Calculations on KLiCdO2 (C2/m) with AFQMC on cohesion (with the RPA's size correction) yield an atomisation energy per atom calculated with AFQMC of 3.32 eV atom⁻¹ and a correlation share of E$_{coh}$ of 47 %. Calculations on tetragonal Li$_{2}$SrSiS$_{4}$ (I$\bar{4}$2m) with AFQMC on cohesion (with the RPA's size correction) yield an atomisation energy per atom calculated with AFQMC of 4.34 eV atom⁻¹ and a correlation share of E$_{coh}$ of 32 %. Calculations on half-Heusler LiCdSb with AFQMC on cohesion (with the RPA's size correction) yield an atomisation energy per atom calculated with AFQMC of 2.33 eV atom⁻¹ and a correlation share of E$_{coh}$ of 51 %. Calculations on BeAl2SiN4 (I-42m) with AFQMC on cohesion (with the RPA's size correction) yield an atomisation energy per atom calculated with AFQMC of 5.82 eV atom⁻¹ and a correlation share of E$_{coh}$ of 34 %. With AFQMC on cohesion (with the RPA's size correction), we obtain for monoclinic SrMg$_{3}$GeN$_{4}$ (Cm) an atomisation energy per atom calculated with AFQMC of 4.15 eV atom⁻¹ and a correlation share of E$_{coh}$ of 46.4 %. With AFQMC on cohesion (with the RPA's size correction), we obtain for cubic silicon tetrafluoride (SiF$_{4}$) (I$\bar{4}$3m) an atomisation energy per atom calculated with AFQMC of 5.05 eV atom⁻¹ and a correlation share of E$_{coh}$ of 26.5 %. With AFQMC on cohesion (with the RPA's size correction), we obtain for orthorhombic BeGeN$_{2}$ (Pna2$_{1}$) an atomisation energy per atom calculated with AFQMC of 5.111 eV atom⁻¹ and a correlation share of E$_{coh}$ of 40 %. With AFQMC on cohesion (with the RPA's size correction), we obtain for tetragonal Ba$_{2}$Ca$_{2}$As$_{2}$O (I4/mmm) an atomisation energy per atom calculated with AFQMC of 4.19 eV atom⁻¹ and a correlation share of E$_{coh}$ of 37 %. With AFQMC on cohesion (with the RPA's size correction), we obtain for rocksaline MgMoN$_{2}$ an atomisation energy per atom calculated with AFQMC of 5.53 eV atom⁻¹ and a correlation share of E$_{coh}$ of 65.6 %. Calculations on rosiaite (lead metaantimonate) with AFQMC on cohesion (with the RPA's size correction) yield an atomisation energy per atom calculated with AFQMC of 4.349 eV atom⁻¹ and a correlation share of E$_{coh}$ of 55 %. Calculations on tetragonal ZnGa$_{2}$SiP$_{4}$ (I$\bar{4}$2m) with AFQMC on cohesion (with the RPA's size correction) yield an atomisation energy per atom calculated with AFQMC of 3.718 eV atom⁻¹ and a correlation share of E$_{coh}$ of 47 %. Calculations on orthorhombic magnesium fluoride (MgF$_{2}$) (Pbcn) with AFQMC on cohesion (with the RPA's size correction) yield an atomisation energy per atom calculated with AFQMC of 4.953 eV atom⁻¹ and a correlation share of E$_{coh}$ of 22 %. Measurements on MgF2 (P42/mnm) find a cohesive energy of 1471 kJ/mol (atomization energy of the solid, per formula unit).